Computed values

Calculations on Co(PF3)2* dissociation into Co(PF3)* and PF3* on Co(0001) with rev-vdW-DF2 (remark: the saddle is mainly another motion than the bond's breaking; further bonds break past the saddle) yield a TS Co···P distance (bond cleavage) of 2.86 Å, an imaginary frequency of the transition state (magnitude, rigid slab) of 113 cm⁻¹, a Bader charge on the adsorbate in the transition state (net) of -0.19 e and a change in forward activation energy on including zero-point energy of -0.03 eV. Calculations on Co(PF3)4(ads) → Co(PF3)3(ads) + PF3(ads) on mixed-terminated (Al/Co) CoAl(110) with rev-vdW-DF2 yield a TS Co···P distance (bond cleavage) of 3.10 Å, an imaginary frequency of the transition state (magnitude, rigid slab) of 122 cm⁻¹, a Bader charge on the adsorbate in the transition state (net) of -1.25 e and a change in forward activation energy on including zero-point energy of -0.02 eV.